According to r2SCAN meta-GGA, diamond (Fd-3m) with Si on 1.56% of the C sites (2.8×10²¹ cm⁻³) (periodic array of neutral dopants, at the undoped r2SCAN lattice, no spin-orbit coupling) (remark: not checked against measurements) has an impurity scattering potential for electrons (rms matrix element times cell volume) at q = 0.88 Å⁻¹ and 0.00 eV from the conduction band edge of 25 eV Å³.
At the TASK on r2SCAN geometries level, InP (space group F-43m) doped with 6.1×10²⁰ cm⁻³ B occupying 3.12% of the In sublattice (periodic array of neutral dopants, at the undoped r2SCAN+rVV10 lattice, no spin-orbit coupling) (remark: not checked against measurements) shows an impurity scattering potential for electrons (rms matrix element times cell volume) at q = 0.93 Å⁻¹ and 0.90 eV from the conduction band edge of 280 eV Å³.